DFT results

With r²SCAN+SOC, we obtain for electrons in AuAsSe in Pca21 (remark: The undoped crystal's own electrons and holes change the coefficient by 10 μV/K or more up to 10¹⁸ per cm³ at 600 K and up to 10¹⁹ at 900 K, and the second set's often at heavier doping and lower temperature too. Those values hang on the gap, and on giving electrons and holes the same relaxation time. r2SCAN usually makes a gap too narrow. HSE06 gives these bands a gap of 0.71 eV) a peak relaxation-time-normalized power factor at 300 K of 5.3 ×10¹⁰ W/(m K² s), a peak relaxation-time-normalized power factor at 600 K of 15 ×10¹⁰ W/(m K² s) and a peak relaxation-time-normalized power factor at 900 K of 30 ×10¹⁰ W/(m K² s). Calculations on Bi2WO10Te2 in C2/c with r²SCAN+rVV10 and r²SCAN yield an average energy of the polar longitudinal-optic modes of 51 meV. With r²SCAN+SOC, we obtain for hole carriers in beta-tin(II) sulfide in Cmcm (remark: The undoped crystal's own electrons and holes change the coefficient by 10 μV/K or more up to 10¹⁸ per cm³ at 600 K and up to 10¹⁹ at 900 K, and the second set's often at heavier doping and lower temperature too. Those values hang on the gap, and on giving electrons and holes the same relaxation time. r2SCAN usually makes a gap too narrow. HSE06 gives these bands a gap of 0.55 eV) a largest ratio of power factor to scattering time at 300 K with a thermopower of at least 100 μV/K in magnitude of 5.5 ×10¹⁰ W/(m K² s). With r²SCAN+SOC, we obtain for InSr in Fdd2 (remark: The undoped crystal's own electrons and holes change the coefficient by 10 μV/K or more up to 10²⁰ per cm³ at 300 K, up to 10²¹ at 600 K and up to 10²¹ at 900 K, and the second set's often at heavier doping and lower temperature too. Those values, of which some even have their sign reversed, hang on the overlap, and on giving electrons and holes the same relaxation time. r2SCAN can close a real gap. HSE06 gives these bands no gap) a ratio of electrical conductivity to relaxation time at 300 K without doping of 18 ×10¹⁸ per Ω m s, a ratio of electrical conductivity to relaxation time at 600 K without doping of 23 ×10¹⁸ per Ω m s and a ratio of electrical conductivity to relaxation time at 900 K without doping of 31 ×10¹⁸ per Ω m s.